DFT results

With r²SCAN, we obtain for the (110) surface of W3Mo4 [C2/m] (8.6 Å film) a surface energy of 3.38 J/m².
Calculations on monoclinic TaW₃SSe₇ [Cm] with HSE12s yield a density of states within about 0.4 eV of the Fermi level of 0.197 states/eV per atom.